{"formula": "wurtzite AlN", "sg": "P63mc", "case": "Ru on Al's site, charge -2, spin 3/2, about C3v symmetry, nucleus: Al with 4 N at 1.82 to 1.93 Å, 2.91 Å from the atom with the most spin, mean of 3 alike", "xc": "r2SCAN on HSE06 geometries", "remark": "the isotropic part lacks core polarization", "²⁷Al isotropic hyperfine coupling constant [MHz]": 3.05, "²⁷Al anisotropic hyperfine constant b (A∥ = a + 2b) [MHz]": 0.63}
{"formula": "sapphire (aluminum oxide)", "case": "La(Al)–Cuᵢ pair, charge 0, spin 1/2, about C1 symmetry, nucleus: Al with 5 O at 1.81 to 1.99 Å and 1 Cu at 2.17 Å, 2.17 Å from the atom with the most spin", "xc": "DD-PBE0 on HSE06 geometries", "remark": "this charge is never the stable one; the isotropic part lacks core polarization", "²⁷Al isotropic hyperfine coupling constant [MHz]": 579, "²⁷Al anisotropic hyperfine constant b (A∥ = a + 2b) [MHz]": 27.4}